First-principles data

4H-silicon carbide, nearest-neighbor Mg_{Si}–Ti_{Si} pair, 4H polytype, charge -1, spin 1/2, on the quasi-cubic site of Si and the quasi-cubic site of Si, about C1 symmetry, nucleus: Si with 4 C at 1.85 to 1.89 Å, 1.85 Å from the atom with the most spin, mean of 2 alike by DD-PBE0 on HSE06 geometries (remark: the isotropic part lacks core polarization) → ²⁹Si isotropic hyperfine coupling constant 24.9 MHz, ²⁹Si dipolar hyperfine coupling T (A∥ = a_iso + 2T) 0.40 MHz
diamond cubic silicon [Fd3̄m], nearest-neighbor Bi_{Si}–Se_{Si} pair, charge 0, spin 1/2, about C3v symmetry, nucleus: Si with 4 Si at 2.36 Å, 4.45 Å from the atom with the most spin, mean of 3 alike by DD-PBE0 on HSE06 geometries (remark: probably depends on the cell's size; the isotropic part lacks core polarization) → ²⁹Si isotropic hyperfine coupling constant -14.1 MHz, ²⁹Si dipolar hyperfine coupling T (A∥ = a_iso + 2T) 0.09 MHz
zinc-blende SiGe [F-43m], Co on Si's site, an ordered alloy, charge -1, spin 1, about Cs symmetry, nucleus: Si with 4 Ge at 2.41 to 2.42 Å, 3.9 Å from the atom with the most spin, mean of 2 alike by r2SCAN on HSE06 geometries (remark: rough, as it's sensitive to the k-mesh; the isotropic part lacks core polarization) → ²⁹Si isotropic hyperfine coupling constant -2.68 MHz, ²⁹Si dipolar hyperfine coupling T (A∥ = a_iso + 2T) 0.60 MHz
low quartz (silicon dioxide), nearest-neighbor Ga_{Si}–Ge_{Si} pair, charge 0, spin 1/2, about C1 symmetry, nucleus: Si with 4 O at 1.59 to 1.62 Å, 3.52 Å from the atom with the most spin by DD-PBE0 on HSE06 geometries (remark: HSE06, which gave the structure, may spread the hole too far; the isotropic part lacks core polarization) → ²⁹Si isotropic hyperfine coupling constant 0.47 MHz, ²⁹Si dipolar hyperfine coupling T (A∥ = a_iso + 2T) -0.32 MHz